DFT results

Q: What does ωB97M-V//r2SCAN+rVV10 give for the ligand transfer F* + Al(CH3)3 → CH3* + AlF(CH3)2, which hands CH3 to a top Sc atom (originally bonded to 6 F) on sixfold-coordinated site on ScF3(100) (periodic surface cell, 1.62 nm² in area) (remark: not checked against measurements)?
A: The E_ads before reaction (negative = bound) is -1.90 eV, the net reaction energy including product desorption, relative to the separated reactants is 0.49 eV, the energy of the adsorbed product state with respect to the separated reactants is -2.00 eV and the energy to desorb the gaseous product is 2.49 eV.

Q: What does RPBE//r2SCAN+rVV10 give for the removal of one surface atom as CS2(g) on initially bare 4H-SiC(11-20), after adsorbing 3.7 S per nm² (1.07 nm² cell) (remark: not checked against measurements; an upper bound)?
A: The removal energy of the most easily removed site found, with surface species providing any ligands is 4.09 eV.

Task: estimate the DFT (PBEsol) result for the band of the antisymmetric B-H stretch of BH2 bonded to Si and Sn (one mode per cell) at the reacting site after the step BH3(g) → BH2* + H* (at the two atoms of one dimer (bare Si and bare Sn)) on clean Si(001)-(2×1) surface (computational cell 2.4 nm² in area) (remark: not checked against measurements; the product may have lower forms).
Answer: integrated IR absorption intensity per cell, polarised along the surface normal 0.0 km/mol

Task: estimate the RPBE//rev-vdW-DF2 result for the reaction AlH2(iPr-amd)* → AlH(iPr-amd)* + H* on Co(0001) (iPr-amd: N,N'-diisopropylacetamidinate) (remark: this method puts whole depositions too far uphill).
Answer: reaction energy relative to isolated adsorbed species, without coadsorbate interactions 0.63 eV

Q: What does HSE06 hybrid DFT give for a defect pair of a Ta atom occupying a Hf lattice site and a N atom occupying an O lattice site in monoclinic HfO2 (space group P2_1/c, no. 14) (O site, CN = 3 (Hf), d_avg = 2.08 Å, M = 0 μB (q = +2), 1 μB (q = +1)) (remark: one charge is never the lowest (negative U); a lower electronic state was found; the carrier changes its orbital on the way; one vibration describes it poorly; such barriers missed their lab check, and real ones can be far lower)?
A: The activation barrier for capture of an electron at charge +2, Marcus model is 0.14 eV.

Task: estimate the r2SCAN+rVV10 result for a regular Hf-O bond near the interface of monoclinic HfO2(001) on amorphous SiO2 (0.1 Å into the monoclinic HfO2 from interface 2, total charge 0, reaction: among the atoms of Hf-O + H2, a step that breaks Si-O and H-H and forms Si-H, Si-O and O-H) (remark: one path at one site in one model; not checked against measurements).
Answer: reaction energy 1.40 eV

Q: What does ωB97X-D3(BJ) give for the prereactive complex in the gas-phase abstraction reaction of HfF4 with GeH3 forming HfF3 and GeH3F (calculated as a doublet)?
A: The Hf-F bond length (bond that breaks during the reaction) is 1.92 angstrom, the MBO(Hf–F) for the bond broken during the reaction is 0.95, the Ge-F bond distance (bond that forms during the reaction) is 3.26 angstrom and the Mayer bond order of the Ge–F bond formed in the reaction is 0.00.

Q: What does PW6B95-D3(BJ)//ωB97X-D3(BJ) give for the gas-phase oxidative addition RuH2(PF3)3 + NH3 → RuH3(NH2)(PF3)3 (remark: the same calculation in ωB97M-V missed its lab check on transition metals' reaction enthalpies; a species has a lower, rearranged form; a species is a high-lying triplet, not what would really form)?
A: The Δ_rH(298 K) is 270.4 kJ/mol.

Q: What does RPBE give for diffusion of the pair of substitutional S and a vacancy on Ni sites along the coincidence interface of NiAl(110) with N-terminated wurtzite AlN(000-1) (matched at 8:11 surface cells, rotated by 12.4°, AlN strained by 3.7% and -2.7%) (remark: the same calculation in r2SCAN missed its lab check; an idealized interface; a path might leave an antisite behind; a lower path may exist)?
A: The migration activation energy E_a,m parallel to [001] is 3.27 eV, the migration activation energy E_a,m parallel to [1-10] is 2.27 eV, the lowest-direction migration energy relative to bulk is -0.21 eV and the migration barrier in the easiest direction minus the bulk's, plus the segregation energy is -3.57 eV.

Task: estimate the r2SCAN with a full core hole result for an O atom (neighbours Ga at 1.83 Å (which has 5 O), Ga at 1.93 Å (5 O), In at 2.16 Å (6 O)) in a-InGaO (In:Ga = 1:2) (sample 6, generated by quenching, no defect introduced, smeared by 1 eV, energy axis anchored to the peak position measured for ZnO) (remark: not checked against measurements; a learned potential made the glass).
Answer: oxygen K-edge photoabsorption cross section at peak 1 of 4 1.10 Mb, σ_abs at O K-edge peak 2 of 4 1.02 Mb, maximum cross-section of the 3rd of 4 peaks in the O K-edge absorption spectrum 0.80 Mb and maximum cross-section of the 4th of 4 peaks in the O K-edge absorption spectrum 0.44 Mb

Task: estimate the r2SCAN+rVV10 on rev-vdW-DF2 geometries result for an ordered monolayer of the thiol C12H26S (R-SH → RS* + ½ H2, R = dodecyl) on bare Pd(111) (5.09 molecules per nm², 1 per cell) (remark: not checked against measurements; r2SCAN+rVV10's magnetism here may be an artefact).
Answer: SAM formation energy per molecule vs the unfunctionalized surface and gas-phase precursor (negative if exothermic) -2.48 eV and work function of the surface without the monolayer 5.34 eV

Q: What does optB88-vdW//rev-vdW-DF2 give for AlCl3 adsorbed on Al-terminated θ-CuAl2(001) precovered with 2.2 dmap per nm² (1.83 nm² cell, dmap: 1-dimethylamino-2-propoxide) (remark: the same calculation in rev-vdW-DF2 missed its lab check on clean surfaces; the surface itself rearranges; the layer rearranges into a higher form than its reference, and a lower one may exist)?
A: The adsorbate binding energy (negative = attractive) is -2.18 eV.

Task: estimate the HSE06 ΔSCF on r2SCAN+rVV10 geometries result for a Cl atom (in Cl3Si; bonded to Si; one of 6 alike) of the adsorbed product of the step Si2Cl6 → SiCl3* + SiCl3* (SiCl3 = trichlorosilyl) on GaAs(110) (clean surface) (at a coverage of 0.74/nm²) (remark: not checked against measurements; the product may have lower forms).
Answer: Cl 2p3/2 XPS chemical shift referenced to the Cl atom bonded to Si in the free Si2Cl6 molecule -2.21 eV

Task: estimate the HSE06-D3(BJ)//r2SCAN+rVV10 result for the reaction CH3(g) + H* → CH4(g) (abstraction by a radical) at a surface C atom on H/diamond(110) (slab model with a 1.07 nm² lateral cell) (remark: r2SCAN+rVV10 missed its lab check on barriers).
Answer: activation energy with respect to the adsorbed reactant 0.41 eV, apparent barrier referenced to separated reactants 0.27 eV, reverse activation barrier measured from the adsorbed final state 0.91 eV and energetic span of the reaction path, desorption included (largest rise from any state to a later one) 0.41 eV

Q: What does harmonic transition-state theory on rev-vdW-DF2 give for the surface reaction RuCl2(CO)3_ads → RuCl2(CO)2_ads + CO_ads on Ru(0001) with an Al precoverage of 13.8 × 10¹⁴ atoms/cm² (slab area 1.02 × 10⁻¹⁴ cm² per cell) (remark: this method missed its lab check on clean surfaces' barriers; an adsorbed state may be short-lived; it may split as it lands; the surface itself rearranges; only an estimate, as no saddle converged; may be too fast, as any rise to the separated fragments isn't counted)?
A: The log₁₀ of the forward rate constant k_f (s⁻¹) at 200 °C is 0.5, the log₁₀ of the forward rate constant k_f (s⁻¹) at 300 °C is 2.8 and the log₁₀ of the forward rate constant k_f (s⁻¹) at 400 °C is 4.4.

Q: What does ωB97X-D3(BJ) give for the reactant complex of the gas-phase abstraction Sc(Me-amd)Cp2 + H → Sc(CH3NC(CH3)NCH2)Cp2 + H2 (doublet; Me-amd: N,N'-dimethylacetamidinate)?
A: The entropy with respect to the infinitely separated reactants (298 K, 1 bar) is -65.0 J/(mol K), the overall charge on the first reactant's atoms by Hirshfeld (stockholder) partitioning is -0.01 e and the sum of atomic spin populations over the first reactant is 0.02.